{"formula": "W2MoC3", "sg": "P-6m2", "case": "neutral molybdenum on the tungsten site (Mo_W), 24-atom cell", "xc": "r²SCAN", "density of states within about 0.4 eV of the Fermi level [states/eV per atom]": 0.170}
{"formula": "Hf2Ti2NbC5", "sg": "Imm2", "xc": "r²SCAN", "density of states within about 0.4 eV of the Fermi level [states/eV per atom]": 0.198}
{"formula": "CrB-type ZrNi", "case": "hafnium substitutional on zirconium (Hf_Zr), 1 in 12", "xc": "PBE", "density of states within about 0.4 eV of the Fermi level [states/eV per atom]": 0.838}
{"formula": "RuIrO4", "sg": "P-421m", "xc": "r²SCAN", "density of states within about 0.4 eV of the Fermi level [states/eV per atom]": 0.460}
{"formula": "NaCu4O4", "sg": "P-3m1", "xc": "SCAN", "remark": "doubtful", "density of states within about 0.4 eV of the Fermi level [states/eV per atom]": 0.634}
{"formula": "TaNbCN", "sg": "P3m1", "case": "oxygen substitutional on nitrogen (O_N), 25% O", "xc": "PBEsol", "density of states within about 0.4 eV of the Fermi level [states/eV per atom]": 0.436}
{"formula": "Nb2TaCN2", "sg": "I4mm", "xc": "optB88-vdW", "density of states within about 0.4 eV of the Fermi level [states/eV per atom]": 0.404}
{"formula": "SiGe", "sg": "Iba2", "xc": "PBE", "remark": "doubtful", "density of states within about 0.4 eV of the Fermi level [states/eV per atom]": 0.152}